| Formula | Symmetry | Method | Result |
|---|---|---|---|
| AcTaS4 | I41/amd | r2SCAN+rVV10 shifted to the HSE06 gap | refractive index at long wavelengths 2.34; electronic permittivity 5.49; refractive index at 589 nm 2.50; birefringence at long wavelengths 0.161; birefringence at 589 nm 0.193; onset of direct absorption at 1 per μm 3.14 eV |
| Tl6UO12 | R-3, rhombohedral | r2SCAN shifted to the HSE06 gap | refractive index at long wavelengths 2.40; electronic permittivity 5.75; refractive index at 589 nm 2.57; birefringence at long wavelengths 0.021; birefringence at 589 nm 0.142; onset of direct absorption at 1 per μm 1.63 eV |
| NaZn4As3 | R-3m | r2SCAN shifted to the HSE06 gap | refractive index at long wavelengths 3.42; electronic permittivity 11.7; refractive index at 589 nm 4.28; birefringence at long wavelengths 0.244; birefringence at 589 nm 0.472; onset of direct absorption at 1 per μm 1.57 eV |
| Na2NiCoF6 | P21/c, monoclinic | r2SCAN+U shifted to the HSE06 gap | refractive index at long wavelengths 1.47; electronic permittivity 2.17; refractive index at 589 nm 1.48; birefringence at long wavelengths 0.001; birefringence at 589 nm 0.001; Abbe number 69 |
| K2(PF6)Br | C2/m, monoclinic | r2SCAN shifted to the HSE06 gap | refractive index at long wavelengths 1.46; electronic permittivity 2.13; refractive index at 589 nm 1.47; birefringence at long wavelengths 0.021; birefringence at 589 nm 0.024; Abbe number 55 |
| BaFeSn2F8 | P-1 | r2SCAN+U shifted to the HSE06 gap | refractive index at long wavelengths 1.73; electronic permittivity 3.00; refractive index at 589 nm 1.77; birefringence at long wavelengths 0.058; birefringence at 589 nm 0.076; Abbe number 24 |
| LiCmSe2 | I41/amd | r2SCAN shifted to the HSE06 gap | refractive index at long wavelengths 2.57; electronic permittivity 6.61; refractive index at 589 nm 2.81; birefringence at long wavelengths 0.041; birefringence at 589 nm 0.064; onset of direct absorption at 1 per μm 2.83 eV |
| Cs2NaIF6 | P-1, triclinic | r2SCAN shifted to the HSE06 gap | refractive index at long wavelengths 1.58; electronic permittivity 2.49; refractive index at 589 nm 1.60; birefringence at long wavelengths 0.150; birefringence at 589 nm 0.162; Abbe number 44 |